Computed values

| Formula | Symmetry | Functional | Remark | net spin moment [μB per atom] | lab value |
|---|---|---|---|---|---|
| MgNi$_{2}$Sb | P6$_{3}$/mmc, no. 194 | r2SCAN | - | 0.0 | - |
| Ca$_{2}$Pd$_{6}$Sb | C2/m, no. 12 | r2SCAN | - | 0.0 | - |
| Cu2MgSnSe4 | I-4 | r2SCAN | - | 0.0 | - |
| BaTi$_{5}$O$_{11}$ | P2$_{1}$/c, no. 14 | HSE06 | - | 0.0 | - |
| double perovskite Ba$_{2}$YbTaO$_{6}$ | - | r2SCAN | the magnetic order is undecided | 0.1 | - |
| As$_{4}$Te$_{3}$Se$_{3}$ | Cm, no. 8 | optB86b-vdW | - | 0.0 | - |
| AgHg7Cd24Se32 | P-43m | r2SCAN+rVV10 | - | 0.0 | - |
| SmGaSb$_{2}$ | C222$_{1}$, no. 20 | r2SCAN+rVV10 | 4f moments left out | 0.0 | - |
| Cd3BeSe4 | I-42m | HSE06+D3 | - | 0.0 | - |
| Sc$_{2}$CdN | P6$_{3}$/mmc, no. 194 | r2SCAN | - | 0.0 | - |
| BaC$_{4}$O$_{4}$ | I4/mcm, no. 140 | r2SCAN+rVV10 | - | 0.0 | - |
| Mo$_{11}$FeSi$_{24}$ | C2, no. 5 | r2SCAN | - | 0.0 | - |
| Sr7W4O19 | C2/m | r2SCAN+rVV10 | - | 0.0 | - |
| LaPd$_{2}$Cu | Pnma, no. 62 | r2SCAN | - | 0.0 | - |
| K2ZnGe2O6 | C2221 | r2SCAN+rVV10 | - | 0.0 | - |
| Er$_{2}$PbC | P6$_{3}$/mmc, no. 194 | r2SCAN | 4f moments left out | 0.0 | - |
| Mg$_{16}$Sn$_{16}$BiP$_{31}$ | C2, no. 5 | r2SCANh | - | 0.0 | - |
| β-AgVO$_{3}$ | Cm, no. 8 | r2SCAN | - | 0.0 | - |
| D03 Fe$_{3}$Si | - | r2SCAN | - | 1.6 | saturation moment per atom = 1.15 μB (D0_3, polycrystal, 300 K, MPMS magnetometry) |
| Hf7Zr8ReO32 | I-42m | r2SCAN | the magnetic order is undecided | 0.0 | - |
| Cu2Mn(AsO4)2 | P-1 | r2SCAN+U | - | 0.0 | - |
| Cu$_{7}$Ag | Pmmm, no. 47 | BEEF-vdW | - | 0.0 | - |
| TcFe5Al4 | P4/mmm | r2SCAN | - | 0.0 | - |
| Y18Cu6TiSi5S42 | R3 | r2SCANh | - | 0.0 | - |
| Al23B50 | P-1 | r2SCAN | - | 0.0 | - |
| Ba$_{6}$ScCr(BO$_{3}$)$_{6}$ | R$\bar{3}$, no. 148 | HSE06 | the magnetic order is undecided | 0.1 | - |
| Ho$_{2}$In | P6$_{3}$/mmc, no. 194 | r2SCAN | 4f moments left out; the magnetic order is undecided | 0.3 | - |
| Ag$_{2}$CdSiTe$_{2}$Se$_{2}$ | Fmm2, no. 42 | r2SCAN+rVV10 | - | 0.0 | - |
| KSbO3-type La$_{3}$Ir$_{3}$O$_{11}$ | - | r2SCAN | the magnetic order is undecided | 0.0 | - |
| Mn$_{9}$Co$_{8}$CuAl$_{18}$ | C2/m, no. 12 | r2SCAN | - | 0.6 | - |
| GdFe$_{3}$(BO$_{3}$)$_{4}$ | P3$_{1}$21, no. 152 | r2SCAN+U | - | 0.0 | - |
| ZrGeO$_{3}$ | R$\bar{3}$, no. 148 | r2SCAN+U+rVV10 | - | 0.0 | - |